Calculations on C_N in wurtzite AlN (1 in 18) with PBE+D4 (remark: doubtful) yield a net spin magnetization integrated over the cell of 1 μB.
Calculations on a neutral Ga vacancy (site 2 of 5) in Ga5PAs4 (Cm) (30-atom cell) with GGA-PBEsol (remark: doubtful) yield a net spin magnetization integrated over the cell of 0.394 μB and a maximum site-projected spin moment of 0.074 μB.
With DFT-LDA, we obtain for V_La× in rhombohedral La2FeAlO6 (R-3, #148) (40-atom cell) a net spin magnetization integrated over the cell of 17 μB and a maximum site-projected spin moment of 4.036 μB.
With GGA-PBE, we obtain for V_Ge× in tetragonal ordered Ge0.5Si0.5O2 (P-421m, #113) (24-atom cell) (remark: doubtful: the moment doesn't fit the electron count, so bands are partly filled on this k-mesh) a net spin magnetization integrated over the cell of 3.684 μB and a maximum site-projected spin moment of 0.451 μB.
Calculations on a neutral Na vacancy in Na2MnZnSb2 (P-4m2) (24-atom cell) with GGA-PBE (remark: doubtful: the moment doesn't fit the electron count, so bands are partly filled on this k-mesh) yield a net spin magnetization integrated over the cell of 0.554 μB and a maximum site-projected spin moment of 3.845 μB.
Calculations on N_O in α-B6O (12.5% N) with mBJ yield a net spin magnetization integrated over the cell of 1 μB and a maximum site-projected spin moment of 0.454 μB.
With TASK, we obtain for Zn substituting for Al in GaAlO3 (R32) (25% Zn) a net spin magnetization integrated over the cell of 1 μB and a maximum site-projected spin moment of 0.118 μB.
Calculations on Sb_S (next to 4 Cd) in trigonal Cd2ZnS3 (P3m1, #156) (1 in 12) with GGA-PBEsol (remark: doubtful: the moment doesn't fit the electron count, so bands are partly filled on this k-mesh) yield a net spin magnetization integrated over the cell of 0.556 μB and a maximum site-projected spin moment of 0.125 μB.
Calculations on Bi_Pb in orthorhombic PbF2 (Immm, #71) (under +1.6% of biaxial strain in the (110) plane, 1 in 8) with GGA-PBE (remark: doubtful) yield a net spin magnetization integrated over the cell of 0.269 μB and a maximum site-projected spin moment of 0.033 μB.
With optB86b-vdW, we obtain for V_Bi× in tetragonal Ga2BiSe4 (P4/nnc, #126) (28-atom cell) a net spin magnetization integrated over the cell of 0.918 μB and a maximum site-projected spin moment of 0.093 μB.
Calculations on Cd_Ga in monoclinic Ga2Al2GeO8 (C2/m, #12) (1 in 4) with GGA-PBEsol (remark: doubtful: a missing or small moment may come from starting with too little spin, or none) yield a net spin magnetization integrated over the cell of 0.000 μB and a maximum site-projected spin moment of 0.000 μB.
Calculations on In_Ge (site 2 of 3) in monoclinic ordered Ge1.5Si1.5N4 (Pm, #6) (1 in 6) with r²SCAN (remark: doubtful: the moment doesn't fit the electron count, so bands are partly filled on this k-mesh) yield a net spin magnetization integrated over the cell of 0.800 μB and a maximum site-projected spin moment of 0.300 μB.